We ran transition-state theory on r2SCAN+rVV10 on the reaction O-[C3H9Si]* + GaMe3 → O-GaMe2* + [C3H9Si]Me (GaMe3 = trimethylgallium) at a full inhibitor layer of (dimethylamino)trimethylsilane (bound by SiMe3(NMe2) + H* → SiC3H9* + C2H7N; 2.5 per nm²), less one molecule per cell, on a-HfO₂ (6.7 OH/nm²) (surface cell area 1.19 nm², p = 10 Pa) (remark: not checked against measurements; one patch of a glass that a learned potential made; with estimated vibrations) and found that its log10 of the site-normalized net reaction rate in s⁻¹ at 150 °C, with competing channels neglected is -17.3, its log10 of the site-normalized net reaction rate in s⁻¹ at 250 °C, with competing channels neglected is -14.5 and its log10 of the site-normalized net reaction rate in s⁻¹ at 350 °C, with competing channels neglected is -12.5. We ran r2SCAN+rVV10 on MoCl5 adsorbed on a full inhibitor layer of aniline (bound by aniline → C6H6N* + ½ H2; 3.7 per nm²) on clean (110) facet of Cu (1.08 nm² of surface per supercell) (remark: not checked against measurements; it binds more strongly between the inhibitors; the adsorbed precursor is ionized, so this holds only at about one per cell) and found that its energy change on adsorption of the intact molecule (negative if bound) is -1.56 eV. When the reaction F* + MoO2Cl2 → MoO2FCl2* (bound by one of its O in the place of that F) on TiN(111) surface with 1 ML of F at the lattice positions of the next N layer (0.93 nm² of surface per supercell) is calculated with optB88-vdW//r2SCAN+rVV10 (remark: not checked against measurements; other bonds change too), the ΔE_rxn (separated reactants → adsorbed products) is -1.19 eV. We ran ωB97M-V//r2SCAN+rVV10 on dicarbonyl(methylcyclopentadienyl)(nitrosyl)molybdenum adsorbed on a full inhibitor layer of acetic acid (bound by AcOH + OH* → C2H3O2* + H2O; 3.4 per nm²) on a-SiO₂ (4.1 OH/nm²) (1.45 nm² of surface per supercell) (remark: not checked against measurements; one patch of a glass that a learned potential made; the slab has a lower form) and found that its energy change on adsorption of the intact molecule (negative if bound) is -0.80 eV. We ran rev-vdW-DF2//r2SCAN+rVV10 on the reaction [C5H14NSi]* + TiBr4 → Br* + [C5H14NSi]TiBr3* at a full inhibitor layer of (dimethylamino)trimethylsilane (bound by SiMe3(NMe2) → SiC5H14N* + ½ H2; 1.9 per nm²) on clean (0001) facet of Ru (1.57 nm² of surface per supercell) (remark: not checked against measurements) and found that its ΔE_rxn (separated reactants → adsorbed products) is -0.64 eV. When H2 adsorbed on amorphous MoO3 with 4.1 OH per nm² (a model of molybdenum's native oxide), carrying the product of O-H* + Mo(NtBu)2(NMe2)2 → O-Mo(NtBu)2(NMe2)* + HNMe2 (1.46 nm² of surface per supercell) is calculated with r2SCAN+rVV10 (remark: not checked against measurements; one patch of a glass that a learned potential made), the energy change on adsorption of the intact molecule (negative if bound) is -0.10 eV. We ran transition-state theory on r2SCAN+rVV10 (no better than guessing on published processes) on the initial uptake of bis(acetylacetonato)dicarbonylruthenium with no inhibitor on Ru(0001) (clean) vs. a-Al₂O₃ (7.2 OH nm⁻²) (gas-phase precursor at a pressure of 10 Pa) (remark: this method missed its lab check on sticking probabilities; first steps on ideal surfaces, not a film's selectivity; one patch of a glass that a learned potential made; the slab has a lower form; this approach missed its lab check on selectivity; uptake on Ru(0001) may be too high) and found that its log10 of the relative uptake rate on Ru(0001) versus Al₂O₃ at 150 °C is 13.0, its log10 of the relative uptake rate on Ru(0001) versus Al₂O₃ at 250 °C is 11.0 and its log10 of the relative uptake rate on Ru(0001) versus Al₂O₃ at 350 °C is 9.8. When the reaction Hf(NMe2)4 → C8H23HfN4* + H* (by C-H scission; Hf(NMe2)4 = tetrakis(dimethylamido)hafnium) at a full inhibitor layer of phenol (bound by phenol → C6H5O* + ½ H2; 2.7 per nm²) on bare W(110) (1.48 nm² cell, gas at 10 Pa) is calculated with transition-state theory on r2SCAN+rVV10 (remark: not checked against measurements; a product has no bond to the surface, and might desorb; assumes that the H is carried off; with estimated vibrations), the log10 of the site-normalized net reaction rate in s⁻¹ at 150 °C, with competing channels neglected is -4.5, the log10 of the site-normalized net reaction rate in s⁻¹ at 250 °C, with competing channels neglected is -4.9 and the log10 of the site-normalized net reaction rate in s⁻¹ at 350 °C, with competing channels neglected is -5.2. When the initial uptake of bis(ethylcyclopentadienyl)ruthenium with no inhibitor on Co(0001), with a full layer of H in fcc hollows versus methylated amorphous SiO2 (a model of SiOCH), with 2.8 Si-CH3 and 1.4 OH per nm² (gas-phase precursor at a pressure of 10 Pa) is calculated with transition-state theory on r2SCAN+rVV10 (no better than guessing on published processes) (remark: this method missed its lab check on sticking probabilities; first steps on ideal surfaces, not a film's selectivity; one patch of a glass that a learned potential made; the limits are for a further step that takes 1 s or no time; the slab may have a lower form; this approach missed its lab check on selectivity; uptake on H-covered Co may be too high; uptake on SiOCH may be too high), the lower limit of the decimal logarithm of the uptake rate on Co covered with H relative to that on SiOCH at 150 °C is 2.5 and the upper bound on log10 of the H/Co-to-SiOCH uptake rate ratio (150 °C) is 6.5. When the reaction HfCp(NMe2)3 → Hf(NMe2)3* + C5H5* (HfCp(NMe2)3 = (cyclopentadienyl)tris(dimethylamido)hafnium) on bare Pt(111) (1.07 nm² cell, gas at 10 Pa) is calculated with transition-state theory on rev-vdW-DF2//r2SCAN+rVV10 (remark: this method missed its lab check on sticking probabilities; a lower path may exist; crowded by its periodic images; its electronic state is in doubt; with estimated vibrations), the common logarithm of the forward reaction rate coefficient (per second, from the adsorbed state) at 250 °C is 3.2. We ran transition-state theory on rev-vdW-DF2//r2SCAN+rVV10 on the reaction Mo(NMe2)3* + H2 → MoH(NMe2)2* + HNMe2 (with further changes of bonds) on hydroxylated monoclinic ZrO2(-111), with 4.5 bridging OH per nm², carrying the product of O-H* + Mo(NMe2)4 → O-Mo(NMe2)3* + HNMe2 (1.33 nm² cell, gas at 10 Pa) (remark: not checked against measurements; a barrierless path may exist; the precursor's own reaction is doubtful) and found that its base-10 logarithm of the reactive sticking coefficient, 250 °C is -11.4. When the reaction [C6H13S]* + MoO2Cl2 → Cl* + [C6H13S]MoO2Cl* at a full inhibitor layer of hexanethiol (bound by HexSH → C6H13S* + ½ H2; 5.9 per nm²) on clean (110) facet of Mo (surface cell area 1.54 nm², p = 10 Pa) is calculated with transition-state theory on r2SCAN+rVV10 (remark: not checked against measurements; from a constrained structure, not a true saddle; other bonds change too; the top may be a constrained point on the way into the layer; with estimated vibrations), the log10 of the site-normalized net reaction rate in s⁻¹ at 250 °C, with competing channels neglected is -16.4, the log10 of the site-normalized net reaction rate in s⁻¹ at 400 °C, with competing channels neglected is -12.9 and the log10 of the site-normalized net reaction rate in s⁻¹ at 550 °C, with competing channels neglected is -10.6.